At the MS0 level, monoclinic ordered Cs0.5Rb0.25K0.25CdP [C2/m] (under biaxial strain of -1% in the (010) plane) shows a calculated energy band gap of 0.7 eV.

According to hybrid DFT (HSE06), monoclinic Cd3ZnHg2O6 [C2/m] (C2/m configuration, 67% heteroatomic pairs) has a calculated energy band gap of 1.8 eV.

At the GFN1-xTB (tight binding) level, MgTi2O4 [Cmcm] (+3% biaxial strain in the (001) plane) shows a calculated energy band gap of 0.0 eV.

At the hybrid DFT (HSE06) level, monoclinic ordered Sc2S0.5Se2.5 [C2/m] (remark: doubtful) shows a calculated energy band gap of 0.4 eV.

According to DFT-PBEsol, tetragonal Au5NiBi [P4/mmm] has a calculated energy band gap of 0.0 eV.

According to DFT (r2SCAN), tetragonal TiNbV2N4 [P4/mmm] (under biaxial strain of -2% in the (110) plane) has a calculated energy band gap of 0.0 eV.

According to DFT (r2SCAN), monoclinic Y6Cu6InGe2 [C2/m] (external pressure of 10 GPa) has a calculated energy band gap of 0.0 eV.

According to DFT-PBEsol, V6Zn2N [P4/mmm] has a calculated energy band gap of 0.0 eV.

According to PBEsol+DMFT, monoclinic FePt5 [C2/m] (under biaxial strain of +1% in the (100) plane) has a calculated energy band gap of 0.0 eV.

At the HSEsol+SOC level, ThBi [R-3m] shows a calculated energy band gap of 0.0 eV.

At the PBE0 level, monoclinic LiAlSiGeO6 [P2] shows a calculated energy band gap of 7.0 eV.

According to hybrid DFT (HSE06), orthorhombic TaReTe4 [Pmmn] has a calculated energy band gap of 1.0 eV.